According to PET-OMat-S+D3(BJ) (machine-learned potential), Sr6GeO8 (Fm-3m) has an atomic volume of 16.9 Å³ per atom.
According to r2SCAN+rVV10, TiCu2Al2 (I4/mmm) has a ΔH_f of -0.18 eV atom⁻¹.
At the vdW-DF2 level, orthorhombic ordered Si0.5Ge0.5N (Pmn2_1, #31) shows a compression modulus of 111 GPa.
At the HSE level, orthorhombic VBaN3 (Cmcm, #63) (under an applied pressure of 8 GPa) (remark: doubtful) shows a computed electronic band gap of 0.35 eV.
At the GGA-PBEsol level, cubic InRh2Ta (Fm-3m, #225) shows an atomic volume of 15.9 Å³ per atom.
At the GGA-PBEsol level, tetragonal Al4GaP2As3 (I-4m2, #119) (uniaxial [110] strain of -0.75%) shows a strain energy of 0.295 meV/atom and an applied uniaxial stress (σ > 0 for tension) of -0.574 GPa.
At the MACE-MPA-0 (machine-learned potential) level, monoclinic TaHfCa2Sb4 (P2/m, #10) shows a compression modulus of 55 GPa.
At the PBEsol+D3 level, Ga8P3As4Sb (Pm) (remark: doubtful: the gap is so narrow that the bands may be inverted) shows an electron effective mass of 0.04 m_e.